When a Zn atom (bonded to 4 O at 1.86 to 2.12 Å) in amorphous InGaZnO4 (a-InGaZnO4) (defect-free, melt-quenched sample 1) is calculated with r²SCAN with semicore states (remark: such values missed their lab check; a learned potential made the glass), the C_Q (e²qQ/h) of ⁶⁷Zn is -26.9 MHz.
We ran r2SCAN on a Zn atom (bonded to 5 O; 3.81 Å from the defect) at an O vacancy holding one H (charge +1; as H on metal; the missing O was bonded to 1 Ga and 2 Zn; nearest metals Ga at 1.9 Å, Zn at 2.0 Å, Zn at 2.6 Å, Zn at 2.8 Å and Zn at 2.9 Å) in a-GaZnO (Ga:Zn = 1:5) (remark: such values missed their lab check; a learned potential made the glass; includes a lasting rearrangement of the glass) and found that its C_Q (e²qQ/h) of ⁶⁷Zn is 17.3 MHz and its η (EFG) is 0.72.
We ran HSE06 on r²SCAN geometries on a Zn atom (bonded to 4 O; 3.66 Å from the defect) at interstitial H (charge -1; as H on metal; nearest metals In at 2.1 Å, In at 2.2 Å, In at 2.2 Å, In at 2.9 Å and Zn at 2.9 Å) in amorphous mixed oxide of indium, gallium and zinc in the atomic proportions 5:1:6 (remark: such values missed their lab check; a learned potential made the glass; usually not the lowest form at this charge) and found that its C_Q (e²qQ/h) of ⁶⁷Zn is -13.9 MHz.
When a Zn atom (bonded to 4 O at 1.90 to 2.03 Å) (the higher in coupling of 2 such) in amorphous mixed oxide of indium, gallium and zinc in the atomic proportions 1:1:2 (defect-free, melt-quenched sample 1) is calculated with LAK on r²SCAN geometries (remark: such values missed their lab check; a learned potential made the glass), the C_Q (e²qQ/h) of ⁶⁷Zn is 20.1 MHz.
When a Zn atom (bonded to 4 O at 1.94 to 2.08 Å) in amorphous mixed oxide of indium, gallium and zinc in the atomic proportions 1:1:4 (defect-free, melt-quenched sample 4) is calculated with LAK on r²SCAN geometries (remark: such values missed their lab check; a learned potential made the glass), the C_Q (e²qQ/h) of ⁶⁷Zn is -13.4 MHz.
We ran LAK on r²SCAN geometries on a Zn atom (bonded to 4 O; 3.07 Å from the defect) at an O vacancy (charge 0; the missing O was bonded to 2 In and 2 Zn; nearest metals In at 1.4 Å, Zn at 1.8 Å, Zn at 2.6 Å, In at 2.6 Å and Zn at 3.1 Å) in amorphous mixed oxide of indium, gallium and zinc in the atomic proportions 5:1:3 (remark: such values missed their lab check; a learned potential made the glass) and found that its C_Q (e²qQ/h) of ⁶⁷Zn is 17.1 MHz.
When a Zn atom (bonded to 5 O; 3.63 Å from the defect) at an O vacancy holding one H (charge -1; as H on metal; the missing O was bonded to 1 In, 1 Ga and 2 Zn; nearest metals Ga at 1.9 Å, Zn at 2.0 Å, Zn at 2.3 Å, In at 2.9 Å and Zn at 3.5 Å) in amorphous mixed oxide of indium, gallium and zinc in the atomic proportions 1:3:6 is calculated with HSE06 on r²SCAN geometries (remark: such values missed their lab check; a learned potential made the glass; it may ionize in a larger cell; metals trap two of the electrons, and in HSE06 such forms are almost never as stable as charge +1), the C_Q (e²qQ/h) of ⁶⁷Zn is 12.8 MHz.
We ran LAK on r²SCAN geometries on a Zn atom (bonded to 5 O at 1.94 to 2.32 Å) in amorphous mixed oxide of indium, gallium and zinc in the atomic proportions 3:1:1 (defect-free, melt-quenched sample 3) (remark: such values missed their lab check; a learned potential made the glass) and found that its C_Q (e²qQ/h) of ⁶⁷Zn is -11.0 MHz.
We ran LAK on r²SCAN geometries on a Zn atom (bonded to 4 O and 1 H; to 5 O without the defect; 2.11 Å from the defect) at an O vacancy holding two H (charge +2; as one H on metal and a hydroxyl; the missing O was bonded to 2 Ga and 2 Zn; nearest metals Ga at 1.8 Å, Zn at 2.2 Å, Ga at 2.3 Å, Zn at 2.5 Å and Ga at 3.2 Å) in amorphous Ga-Zn oxide (Ga:Zn = 5:1) (remark: such values missed their lab check; a learned potential made the glass) and found that its C_Q (e²qQ/h) of ⁶⁷Zn is 12.7 MHz.
We ran LAK on r²SCAN geometries on a Zn atom (bonded to 4 O at 1.89 to 2.19 Å) in amorphous In-Ga-Zn oxide (In:Ga:Zn = 4:2:3) (defect-free, quenched sample 1) (remark: such values missed their lab check; a learned potential made the glass) and found that its C_Q (e²qQ/h) of ⁶⁷Zn is -26.6 MHz.